First-principles data

crystal & symmetry & case & experimental value & functional & remark & result \\
\hline
ordered Ge$_{0.5}$Sn$_{0.5}$S$_{0.5}$Te$_{0.5}$ & C2/m & - & - & PBEsol & - & lowest optical phonon at the zone centre (negative if imaginary) -69.22 cm⁻¹ \\
NbTe$_{2}$ & R3m & - & - & optB88-vdW & - & lowest optical phonon at the zone centre (negative if imaginary) 93.38 cm⁻¹ \\
PtPdTe$_{4}$ & P-3m1 & - & - & PBEsol+SOC & - & theoretical band gap 0.00 eV \\
Li$_{3}$BrICl & Cc & ε$_{biax}$ = +1.5% in the (100) plane & - & HSE06 & - & theoretical smallest direct gap 5.467 eV \\
MgLa2N2 & Fmmm & - & - & PBEsol & - & density of states within about 0.4 eV of the Fermi level 0.376 states/eV per atom \\
HfTi2N & Cmmm & - & - & PBEsol & - & bulk modulus 157 GPa \\
LiTiPdTl & F-43m & - & - & LDA & - & electron effective mass 1.80 electron masses \\
SrMgTi$_{2}$N$_{4}$ & P4mm & - & - & PBEsol & doubtful & electron effective mass 0.23 electron masses \\
RbVCl$_{3}$ & P6$_{3}$/mmc & - & ordered moment 2.3 μB (for V, extrapolated to 0 K) & PBEsol & not the ground state & largest spin moment on one atom 1.884 μB \\
ordered SnSe$_{1.5}$S$_{0.5}$ & C2 & - & - & PBEsol & - & formation energy -0.28 eV per atom \\
Fr2AgBiBr3Cl3 & Fmm2 & - & - & GAM & - & theoretical band gap 1.89 eV \\
AgIn3Sb2Te2 & P-4m2 & +3% biaxial strain in the (001) plane, other dimensions held & - & HSE06 & - & theoretical band gap 0.20 eV \\
VAuAl & P6$_{3}$/mmc & - & - & PBEsol & not the ground state & volume 15.1 Å³ per atom \\
AuMg2N & #166 & - & - & WC & - & volume 14.6 Å³ per atom \\
TaWSSe3 & P3m1 & - & - & RPA@r2SCAN & - & formation energy -0.85 eV per atom \\
ZrCdZn$_{2}$ & F-43m & - & - & HSE06 & - & theoretical band gap 0.00 eV \\
Ni$_{2}$AuCu & C2/m & - & - & PBEsol & - & lattice constant a 5.179 Å; lattice constant b 5.181 Å; lattice constant c 3.659 Å; density 12.78 g/cm³; mean distance to the nearest neighbour 2.588 Å; mean distance from Cu to its 12 nearest neighbours 2.589 Å \\
hexagonal Na3Sb & P63/mmc & - & band gap 1.1 eV (hexagonal, Na3As type, n-type) & QSGW & - & theoretical band gap 1.65 eV \\
CsKRbIrH$_{6}$ & F-43m & - & - & r2SCAN & - & lattice constant a 8.745 Å; density 4.526 g/cm³; mean distance to the nearest neighbour 2.070 Å \\
CsNaZnS$_{2}$ & C2/c & - & - & PBEsol & - & electron effective mass 0.25 electron masses \\
ordered BSi$_{1.5}$Ge$_{0.5}$P & C2 & - & - & MS-PBEl & - & energy of mixing from BSi2P and BGe2P in the I-42d structure 0.303 meV/atom \\
Cu$_{3}$WAs$_{2}$ & P-4m2 & - & - & HSE06 & - & lowest optical phonon at the zone centre (negative if imaginary) 69.75 cm⁻¹ \\
Cd$_{4}$HgZnTe$_{6}$ & P3m1 & - & - & LDA & - & volume 32.4 Å³ per atom \\
CaPdRuGe$_{2}$ & I-4m2 & - & - & HISS & without LO-TO splitting & highest zone-center phonon 263 cm⁻¹ \\